Simulation summary

V3Se2 (I4/mmm, #139), at the lattice parameters of V3Te2 by HSEsol -> density of states within about 0.2 eV of the Fermi energy 0.413 states/eV per atom
ordered Cd0.25Mg0.75Te (Pmm2, #25) by DFT (PBEsol) (remark: without LO-TO splitting) -> highest optical phonon frequency at Γ 272 1/cm